Computed values

formula, space group, method, result
CsK3Mg2Sn2, Pm, DFT-r2SCAN, average Bader volume of Cs 44.5 Å³; average Bader volume of K 27.7 Å³; average Bader volume of Mg 20.1 Å³; average Bader volume of Sn 82.4 Å³
CsRb2Br3, P-3m1, r2SCAN+rVV10, E_f -1.99 eV atom⁻¹
Yb2Cu2In, P4/mbm, DFT-r2SCAN, mean net atomic charge of Yb from Bader analysis 1.31 e; mean net atomic charge of Cu from Bader analysis -0.94 e; mean net atomic charge of In from Bader analysis -0.73 e
ErTiGe, P4/nmm, DFT-r2SCAN, avg. Im ε_inter for λ from 800 to 2500 nm 19
BaVAs2O8, P21/c, r2SCAN+U, average on-site plus induced spin moment μs per V 1 Bohr magnetons
Fe2RhIr6, P-1, DFT-r2SCAN, maximum local spin magnetic moment μ_spin within a sphere 3.10 Bohr magnetons
InGaCr2O6, R3, DFT-HSE06, max abs(m) in Cr atomic spheres 2.50 Bohr magnetons
C12H10BrNO, P-1, r2SCAN+rVV10, electron band mass 5.00 m_0
CaY2Se4, Imma, r2SCAN+rVV10, me*[010] 0.30 m_0; a-axis electron effective mass 0.32 m_0; electron mass parallel to the c-axis 1.9 m_0
SiOCl2, P-1, r2SCAN+rVV10, average Bader volume of Si 3.4 Å³; average Bader volume of O 17.8 Å³; average Bader volume of Cl 34.1 Å³
Li2ZnGeBr6, P1, r2SCAN+rVV10, electron band mass 0.95 m_0
CoRhPt, I4mm, DFT-r2SCAN, interband part of Im ε(ω) at a photon energy of 0.5 eV 104; interband part of Im ε(ω) at a photon energy of 0.75 eV 75; interband part of Im ε(ω) at a photon energy of 1 eV 60; interband part of Im ε(ω) at a photon energy of 1.25 eV 50; interband part of Im ε(ω) at a photon energy of 1.5 eV 46; interband part of Im ε(ω) at a photon energy of 2 eV 24
Sr4Ag2O, I4/mmm, DFT-r2SCAN, per-atom electron population of the occupied Ag(4d) states 9.9; occupied Ag 4d band centre relative to EF -5.09 eV; per-atom electron population of the occupied O(2p) states 5.4; occupied O 2p band centre relative to EF -4.13 eV
Mg2Co, Fddd, DFT-r2SCAN, d ln μ/d ln V of the magnetic moment μ 0.91; inverse volume compressibility 66.4 GPa
Ca2Ni3O8, C2/m, r2SCAN+U, nearest-neighbour Ni–O distance 1.84 angstrom; nearest-neighbour Ca–O distance 2.23 angstrom
LaFeAl4, Pmma, DFT-r2SCAN, cell volume per atom 18.5 Å³ per atom
KYbSiS4, P2_1, DFT-r2SCAN, second-order elastic constant C11 76.0 GPa; second-order elastic constant C12 14.3 GPa; second-order elastic constant C13 11.4 GPa; second-order elastic constant C22 64.8 GPa; second-order elastic constant C23 9.9 GPa; second-order elastic constant C33 39.5 GPa
Li2Ti2NiPdGa2, P-4m2, DFT-r2SCAN, nearest-neighbour Li–Ga distance 2.55 angstrom; nearest-neighbour Li–Ti distance 2.55 angstrom; nearest-neighbour Ti–Ni distance 2.55 angstrom; nearest-neighbour Pd–Ga distance 2.62 angstrom
Cs2Rb5O2Cl3, I4/mmm, r2SCAN+rVV10, ab-plane hole mass 1.0 m_0
C9H5O5Re, P-1, r2SCAN + spin-orbit coupling, spin splitting ΔEVB 0.00 meV; k-linear spin-splitting coefficient of the valence band 0.00 eV Å; SOC-induced conduction-band spin splitting 0.00 meV; linear spin-splitting coefficient of the conduction band 0.00 eV Å
Ba3PtO5, P4/mbm, DFT-r2SCAN, N(EF) 0.74 per eV per atom
YbPuGe2O7, C2, DFT-r2SCAN, DOS at EF with SOC 0.80 per eV per atom
Li2MnSnBr6, R3, r2SCAN+U+rVV10, density-of-states mass of conduction electrons 6.3 m_0; effective density of states in the conduction band at room temperature 4e+20 cm^-3; E(next same-spin CB) − E(lowest CB) 0.06 eV; hole effective mass 1.8 m_0; hole density-of-states effective mass 1.8 m_0; Nv at room temperature 6.2e+19 cm^-3
Zr2TiN3, Immm, DFT-r2SCAN, interband part of Im ε(ω) at a photon energy of 0.5 eV 37; interband part of Im ε(ω) at a photon energy of 0.75 eV 9.4; interband part of Im ε(ω) at a photon energy of 1 eV 4.8; interband part of Im ε(ω) at a photon energy of 1.25 eV 3.5; interband part of Im ε(ω) at a photon energy of 1.5 eV 2.9; interband part of Im ε(ω) at a photon energy of 2 eV 2.4